DFT results

Interstitial Rh in alpha-Al2O3 (space group R-3c) (net spin 0 μB at charge +3 and 1 μB at charge +2, in a metastable form at charge +2) was studied in r2SCAN (remark: such values missed their lab check), where its lattice relaxation energy in charge state +3, starting from the relaxed structure of charge state +2 equals 1.47 eV, its S (q = +3, from the q = +2 geometry) equals 19, its ħω_eff, charge state q = +3, along the +3/+2 configuration coordinate equals 68 meV, its lattice relaxation energy in charge state +2, starting from the relaxed structure of charge state +3 equals 1.53 eV, its S (q = +2, from the q = +3 geometry) equals 21 and its ħω_eff, charge state q = +2, along the +3/+2 configuration coordinate equals 65 meV.